Calculated properties

Compound & System & Theory & Remark & Charge state of lowest formation energy over the whole Si band gap [e] \\
\hline
Si dangling bond (backed by three Si) with added F near the interface of SiO2 on Si(001) (model 3) & 0.9 angstroms inside the silicon from interface 2 & HSE & one site in one model; shallow levels aren't counted; a lower structure may be missing & 0.00 \\